DFT results

With DD-PBE0 on HSE06 geometries, we obtain for a complex of interstitial hydrogen and interstitial hydrogen in monoclinic HfO₂ (P2₁/c) (charge +1, spin 1/2, about C1 symmetry, nucleus: Hf with 7 O at 2.05 to 2.26 Å, 5.64 Å from the atom with the most spin) (remark: hardly checked against measurements for such a metal; this charge is never the stable one; the orbital term is left out, and may be large; the isotropic part lacks core polarization) a ¹⁷⁷Hf Fermi contact hyperfine interaction of 15.9 MHz and a dipolar ¹⁷⁷Hf hyperfine coupling constant T (A∥ = a_iso + 2T) of -0.40 MHz.
With HSE, we obtain for a lanthanum dopant on a zirconium site in monoclinic HfZrO₄ (hafnium zirconium oxide) (Pc) (polar orthorhombic phase, Hf and Zr in alternate (001) planes, charge +2, spin 3/2, about C1 symmetry, nucleus: Hf with 7 O at 2.02 to 2.32 Å, 5.11 Å from the atom with the most spin) (remark: a lower, rearranged state exists; the ground state is unsure; the defect's images may have set the spin's place; the isotropic part lacks core polarization) a ¹⁷⁷Hf Fermi contact hyperfine interaction of -8.67 MHz and a dipolar ¹⁷⁷Hf hyperfine coupling constant T (A∥ = a_iso + 2T) of -0.35 MHz.